DFT results

At the rev-vdW-DF2 + harmonic transition-state theory level, outward migration of atomic fluorine at the scandium-terminated (010) surface of ScSi (axes c < a < b, 1.7 F atoms/nm², from its most stable site 2.15 to 4.3 Å deep to that up to 2.15 Å deep) (remark: not checked against measurements) shows a log10 of the rate constant in s⁻¹ (200 °C) of -5.5, a log10 of the rate constant in s⁻¹ (300 °C) of -2.3 and a log10 of the rate constant in s⁻¹ (400 °C) of 0.0.

At the RPBE + harmonic transition-state theory on rescaled rev-vdW-DF2 geometries and vibrations level, outward N transport at the C49-TiSi$_{2}$(021) surface terminated by Si (axes a < c < b, the most weakly bound atom of an adsorbed layer of 4.9 N atoms/nm² (4 per cell), with the others left on the surface, from its most stable site up to 2.37 Å deep to that on the surface) (remark: not checked against measurements; the real surface would probably be partly covered by its own adatoms) shows a log10 of the rate constant in s⁻¹ (200 °C) of 6.2, a log10 of the rate constant in s⁻¹ (300 °C) of 7.4 and a log10 of the rate constant in s⁻¹ (400 °C) of 8.2.